DFT results

We ran MACE-MPA-0 (machine-learned potential) on V2Al3Zn3 in C222 and found that its Debye temperature derived from elastic moduli is 411.8 K.

When intermetallic CaLaNi in Cmcm is calculated with GGA-PBEsol, the Debye temperature derived from elastic moduli is 176.1 K.

When intermetallic TaNiCu<sub>2</sub> in P4mm is calculated with HSE, the Debye temperature derived from elastic moduli is 270.9 K.

We ran GGA-PBEsol on BiAgBaS3 in P2_1/m and found that its Debye temperature derived from elastic moduli is 229.4 K.

We ran HSE on intermetallic Nb<sub>4</sub>Mo<sub>3</sub>Ru in Pmmm and found that its Debye temperature derived from elastic moduli is 411.9 K.

When V4Au3 in P6/mmm is calculated with GGA-PBEsol, the Debye temperature derived from elastic moduli is 312.7 K.

We ran GGA-PBEsol on Ti2MoAl in Ama2 and found that its Debye temperature derived from elastic moduli is 340.5 K.

We ran PET-MAD-S 1.6 (machine-learned potential) on Al1 As2 Ga3 Sb2 in Pmm2 and found that its Debye temperature derived from elastic moduli is 291.5 K.

We ran GGA-PBEsol on the yttrium tungsten oxide YWO<sub>4</sub> in Cmmm and found that its Debye temperature derived from elastic moduli is 448.5 K.

When Ag1 Cu1 Se4 Si1 Zn1 in I-4 is calculated with HSE03+SOC, the Debye temperature derived from elastic moduli is 248.0 K.

When Se1 Te1 Zn2 in P3m1 is calculated with GGA-PBEsol, the Debye temperature derived from elastic moduli is 241.7 K.

When intermetallic TiAgAl<sub>2</sub> in P4mm is calculated with r²SCAN, the Debye temperature derived from elastic moduli is 354.0 K.

We ran GGA-PBEsol on Cd1 Pb3 S2 Se2 in R-3m and found that its Debye temperature derived from elastic moduli is 199.2 K.

We ran GGA-PBEsol on the lead mercury magnesium sulfide PbHg<sub>2</sub>MgS<sub>4</sub> in I-4 and found that its Debye temperature derived from elastic moduli is 106.9 K.

When intermetallic MgCuAl in I4mm is calculated with GGA-PBEsol, the Debye temperature derived from elastic moduli is 364.3 K.

We ran DFT-LDA on intermetallic Ru<sub>2</sub>GaAl in P4/mmm and found that its Debye temperature derived from elastic moduli is 488.2 K.

When cotunnite-type PbBr2 in Pnma (at 6 GPa) is calculated with GGA-PBEsol, the Debye temperature derived from elastic moduli is 165.5 K.

When K4 O5 Pd2 S1 in Cm is calculated with GGA-PBEsol, the Debye temperature derived from elastic moduli is 295.2 K.

We ran GGA-PBEsol on the cadmium mercury zinc sulfide CdHgZnS<sub>3</sub> in P3m1 and found that its Debye temperature derived from elastic moduli is 219.7 K.

We ran GGA-PBEsol on NaNbS3 in R-3 and found that its Debye temperature derived from elastic moduli is 253.7 K.

When intermetallic PtPdCoNi in Imma is calculated with EAM (force field), the Debye temperature derived from elastic moduli is 303.1 K.

When the barium manganese tungsten oxide BaMnWO<sub>6</sub> in P312 is calculated with GGA-PBEsol, the Debye temperature derived from elastic moduli is 355.6 K.

We ran PET-OMat-S (machine-learned potential) on C2 Ge3 Sn5 in Cm and found that its Debye temperature derived from elastic moduli is 287.4 K.

When Ag2TeI4 in I4/m is calculated with AM05, the Debye temperature derived from elastic moduli is 87.01 K.

When intermetallic Ta<sub>2</sub>AuMg in P4/mmm is calculated with HSE, the Debye temperature derived from elastic moduli is 264.5 K.

We ran GGA-PBEsol on La2 P1 Te1 in R-3m and found that its Debye temperature derived from elastic moduli is 265.5 K.

We ran DFT-LDA on the cesium lead antimonide CsPbSb in R3m and found that its Debye temperature derived from elastic moduli is 129.0 K.

We ran DFT-LDA on NaLi2AcP2 in P-3m1 and found that its Debye temperature derived from elastic moduli is 378.6 K.

When intermetallic BaScZn<sub>4</sub> in Pmmm is calculated with r²SCAN, the Debye temperature derived from elastic moduli is 241.3 K.

We ran HISS+SOC on BaW2O6 in C2/m and found that its Debye temperature derived from elastic moduli is 344.2 K.

We ran GGA-PBEsol on As1 Ga2 In2 Sb3 in P3m1 and found that its Debye temperature derived from elastic moduli is 219.9 K.

When Ag2In2GeO6 in C2/m is calculated with GGA-PBEsol, the Debye temperature derived from elastic moduli is 298.0 K.